Ga2InN8Sc5 (space group P1, No. 1); PBE (remark: doubtful: the cell and its end members may not have kept one structure); alloy formation enthalpy from the Cm parent compounds GaIn3N4 and GaSc3N4 33.34 meV atom⁻¹